Computed values

[r2SCAN+U] Y2FeCrO6 in P21/c, No. 14: largest atomic moment = 3.94 μB, magnetisation = 0.00 T, lead of parallel spins over the best other order = -94 meV per magnetic atom
[r²SCAN] NdFeO3 in Pnma (remark: 4f moments left out): largest atomic moment = 3.80 μB, magnetisation = 0.00 T, lead of parallel spins over the best other order = -298 meV per magnetic atom [expt.: ordered moment 4.6 μB (orthorhombic perovskite, for Fe, neutron diffraction), saturation magnetisation 0.0062 T (orthoferrite, weak net moment)]
[r²SCAN] Sr23PtNb4O32 in Pm, No. 6: largest atomic moment = 0.42 μB, magnetisation = 0.02 T
[r2SCAN+rVV10] CeAsS in Pnma, No. 62 (remark: the magnetic order is undecided): largest atomic moment = 0.91 μB, magnetisation = 0.16 T, size of the spin polarisation at Fermi level = 81 %
[r²SCAN] CrMoO4 in Cmmm: largest atomic moment = 2.33 μB, magnetisation = 0.00 T, lead of parallel spins over the best other order = -32 meV per magnetic atom
[r²SCAN] Zr6Sb2N in Amm2, No. 38: largest atomic moment = 0.29 μB, magnetisation = 0.05 T, size of the spin polarisation at Fermi level = 9 %, lead of parallel spins over the best other order = 39 meV per magnetic atom
[optB86b-vdW] Sr2CuN2 in I4/mmm, No. 139 (remark: the magnetic order is undecided): largest atomic moment = 0.15 μB, magnetisation = 0.00 T, size of the spin polarisation at Fermi level = 0.00 %, lead of parallel spins over the best other order = -4 meV per magnetic atom
[r2SCAN+U] NaNi(SO4)F in C2/c, No. 15: largest atomic moment = 1.72 μB, magnetisation = 0.00 T, lead of parallel spins over the best other order = -10 meV per magnetic atom
[r²SCAN] orthorhombic Cu2MnGeSe4: largest atomic moment = 4.25 μB, magnetisation = 0.00 T, lead of parallel spins over the best other order = -8 meV per magnetic atom
[r2SCAN+U] CaNiVO(PO4)2 in Pnma, No. 62: largest atomic moment = 1.71 μB, magnetisation = 0.00 T, lead of parallel spins over the best other order = -2 meV per magnetic atom
[r2SCAN+U] Mg3FeO4 in C2/m: largest atomic moment = 3.41 μB, magnetisation = 0.00 T, lead of parallel spins over the best other order = -4 meV per magnetic atom
[r²SCAN] MgFe47Ge16 in I4/mmm: largest atomic moment = 2.75 μB, magnetisation = 1.80 T, size of the spin polarisation at Fermi level = 2 %, lead of parallel spins over the best other order = 67 meV per magnetic atom
[HSE06] Ca3Cu12MgSn16O48 in Fmm2, No. 42 (remark: the magnetic order is undecided): largest atomic moment = 0.74 μB, magnetisation = 0.16 T, lead of parallel spins over the best other order = 0.0 meV per magnetic atom
[r²SCAN] ScMnSi in P-62m, No. 189: largest atomic moment = 3.39 μB, magnetisation = 0.00 T, size of the spin polarisation at Fermi level = 0.00 %, lead of parallel spins over the best other order = -71 meV per magnetic atom
[r²SCAN] ScRuAl in Cmcm, No. 63: largest atomic moment = 0.57 μB, magnetisation = 0.11 T, size of the spin polarisation at Fermi level = 5 %, lead of parallel spins over the best other order = 5 meV per magnetic atom
[r²SCAN] Sr2CoO4 in I4/mmm (remark: the magnetic order is undecided): largest atomic moment = 1.69 μB, magnetisation = 0.26 T, size of the spin polarisation at Fermi level = 66 %, lead of parallel spins over the best other order = 0.0 meV per magnetic atom
[r2SCAN+U] Fe4O5 in Cmcm: largest atomic moment = 3.96 μB, magnetisation = 0.00 T, lead of parallel spins over the best other order = -86 meV per magnetic atom
[r²SCAN] Nb6InBi in Pm-3 (remark: the magnetic order is undecided): largest atomic moment = 0.06 μB, magnetisation = 0.05 T, size of the spin polarisation at Fermi level = 9 %, lead of parallel spins over the best other order = 0.0 meV per magnetic atom
[HSEsol] In8Tc(PF6)7F6 in P-1, No. 2 (remark: the magnetic order is undecided): largest atomic moment = 1.12 μB, magnetisation = 0.02 T
[r²SCAN] Ti3O5 in Cmcm: largest atomic moment = 0.52 μB, magnetisation = 0.25 T, size of the spin polarisation at Fermi level = 100 %, lead of parallel spins over the best other order = 5 meV per magnetic atom
[r²SCAN] Mg5Al7O16 in P2/m (remark: the magnetic order is undecided): largest atomic moment = 0.14 μB, magnetisation = 0.04 T, size of the spin polarisation at Fermi level = 99 %
[r²SCAN] CoGe in Pm-3m, No. 221: largest atomic moment = 1.00 μB, magnetisation = 0.44 T, size of the spin polarisation at Fermi level = 31 %, lead of parallel spins over the best other order = 78.7 meV per magnetic atom
[r²SCAN] Li18PdTa17O36 in P3m1, No. 156: largest atomic moment = 0.08 μB
[r²SCAN] Hf15ReO32 in Cm, No. 8 (remark: the magnetic order is undecided): largest atomic moment = 1.38 μB, magnetisation = 0.07 T, lead of parallel spins over the best other order = 0.0 meV per magnetic atom
[r²SCAN] β-NiZn in Pm-3m, No. 221: largest atomic moment = 0.22 μB, magnetisation = 0.10 T, size of the spin polarisation at Fermi level = 15 %, lead of parallel spins over the best other order = 4 meV per magnetic atom
[r2SCAN+rVV10] NaNb2TeSe3 in P3m1 (remark: the magnetic order is undecided): largest atomic moment = 0.24 μB, magnetisation = 0.00 T, size of the spin polarisation at Fermi level = 0.00 %, lead of parallel spins over the best other order = -2 meV per magnetic atom
[r²SCAN] ScFe6Sn6 in P6/mmm: largest atomic moment = 2.70 μB, magnetisation = 0.00 T, size of the spin polarisation at Fermi level = 0.00 %, lead of parallel spins over the best other order = -11 meV per magnetic atom
[r2SCAN+rVV10] HfWO4 in P2/c, No. 13 (remark: the magnetic order is undecided): largest atomic moment = 0.44 μB, magnetisation = 0.00 T, size of the spin polarisation at Fermi level = 0.00 %, lead of parallel spins over the best other order = -4 meV per magnetic atom
[r2SCAN+rVV10] Hf2TaMn3 in Pbcm, No. 57 (remark: the magnetic order is undecided): largest atomic moment = 2.92 μB, magnetisation = 0.00 T, size of the spin polarisation at Fermi level = 0.00 %
[r²SCAN] Ti4FeSb2 in I4/mcm, No. 140: largest atomic moment = 1.75 μB, magnetisation = 0.00 T, size of the spin polarisation at Fermi level = 0.00 %, lead of parallel spins over the best other order = -31 meV per magnetic atom
[r2SCAN+U] cubic LaCuO3: largest atomic moment = 0.77 μB, magnetisation = 0.00 T, lead of parallel spins over the best other order = -137 meV per magnetic atom
[r2SCAN+U] Cr4Sn3Sb(PO4)8 in Cm, No. 8 (remark: the magnetic order is undecided): largest atomic moment = 3.04 μB, magnetisation = 0.30 T, size of the spin polarisation at Fermi level = 100 %, lead of parallel spins over the best other order = 0.0 meV per magnetic atom